Simulation summary

vdW-DF-C09 run on monoclinic Hf₄Zr₂CN₅ (No. 8) finished: density of states within about 0.4 eV of the Fermi energy = 0.283 states/eV per atom
DFT (r2SCAN) run on c-Si(111), 12.5 Å slab, dangling bonds saturated with H finished: theoretical energy gap = 1.19 eV; vs measured: bulk Si (cubic, Fd-3m): band gap 1.11 eV
HSE06@PBE run on monoclinic MoO₂Br₂ (No. 9), 2D form, 2-layer slab (remark: doubtful: the step to a band edge, which was taken from another method's bands, may not hold here) finished: theoretical smallest valence-to-conduction band gap at the same k-point = 2.301 eV
DFT-PBEsol run on cubic MgAg₂Cd (No. 225), neutral Ag vacancy (V_{Ag}), relative to the pure elements, supercell of 32 atoms finished: defect formation enthalpy ΔH_f = 0.70 eV
r2SCAN+D3(BJ) run on monoclinic SnGeSSe₃ (No. 6) (remark: doubtful) finished: m_e* = 0.45 m0
PBE0 run on monoclinic HfO2 (P21/c), neutral Hf vacancy, 24-atom cell finished: theoretical largest spacing between adjacent energy levels near the Fermi level = 3.309 eV, theoretical HOMO-LUMO gap = 0.000 eV, total spin magnetic moment of the cell = 4 μ_B, largest atomic spin magnetic moment = 0.772 μ_B; vs measured: undoped HfO2 (monoclinic, P21/c): band gap 5.8 eV
hybrid DFT (HSE06) run on Ba2PbTiO6 (P4mm), neutral Ti vacancy, 40-atom cell finished: theoretical HOMO-LUMO gap = 0.000 eV, total spin magnetic moment of the cell = 4 μ_B, largest atomic spin magnetic moment = 0.882 μ_B
DFT-PBE run on rhombohedral Pd₄SeS₇ (No. 146) finished: density = 5.589 g/cm3, nearest-neighbor distance averaged over all atoms = 2.233 Å, lattice parameter along the a axis = 8.483 Å, c-axis lattice parameter = 10.43 Å, mean nearest-neighbour (NN) distance of selenium for a coordination number of 4 = 2.486 Å, mean nearest-neighbour (NN) distance of sulfur for a coordination number of 4 = 2.427 Å